monoclinic CaBeS₄ (P2₁/c) was studied in DFT (PBE) (remark: doubtful), where its electron band mass equals 0.57 m₀.

orthorhombic TiSi₂O₆ (C222) was studied in DFT (PBEsol) (remark: doubtful), where its electron band mass equals 3.11 m₀.

Within r2SCAN+D3(BJ), La3Si2N3O4 (I-4m2) (on the lattice of La3Ti2N3O4) is found to have an electron band mass of 0.37 m₀.

Within DFT (LDA), hexagonal ordered W₀.₅Mo₀.₅Te₂ (P6̄m2) (P = 3 GPa) is found to have an electron band mass of 0.39 m₀.

Within DFT (PBEsol), AlGaPAs (Pmc21) (+3.6% shear strain between [001] and [010]) is found to have an electron band mass of 0.23 m₀.

rhombohedral Y₂GaInN₄ (R3m) was studied in DFT (PBEsol), where its electron band mass equals 0.32 m₀.

Within DFT (PBE), trigonal TiSi₃C₄ (P3m1) is found to have an electron band mass of 0.45 m₀.

Within DFT (r2SCAN), a sheet of GeS (-2.4% biaxial strain in its plane) is found to have an electron band mass of 0.57 m₀.

Within rev-vdW-DF2, Sn2S3O12 (R-3) (-2% biaxial strain in the (0001) plane) (remark: doubtful) is found to have an electron band mass of 2.89 m₀.

trigonal Sr₃ZrTi₂O₉ (P3̄m1) ([0001] axis strained uniaxially by +3%) was studied in DFT (LDA), where its electron band mass equals 0.54 m₀.

Within revTPSS, monoclinic lithium metaborate is found to have an electron band mass of 0.60 m₀.

Within DFT (PBE), cubic ordered Na₀.₇₅Li₀.₂₅Cl (P4̄3m) is found to have an electron band mass of 0.49 m₀.

Within DFT (PBEsol), trigonal MgCdZn₈Se₁₀ (P3m1) is found to have an electron band mass of 0.10 m₀.

Within DFT (PBEsol), orthorhombic ordered Mg₀.₂₅Zn₀.₇₅O (Amm2) (+2% [100] uniaxial strain, lateral dimensions fixed) is found to have an electron band mass of 0.21 m₀.

AuGaF4 (Cmmm) was studied in r2SCAN+D3(BJ)-ATM, where its electron band mass equals 0.63 m₀.

Pb6SeTe5 (C2/m) was studied in DFT (PBEsol) (remark: doubtful), where its electron band mass equals 0.13 m₀.